baddeleyite-type hafnium oxide, Mo at an interstitial site, net spin 1 μB at charge -1 and 0 μB at charge -2
functional: DFT-r2SCAN
remark: the host also self-traps holes; such energies were too low in their lab check
vertical emission energy if radiative (hole capture at charge -2): 3.61 eV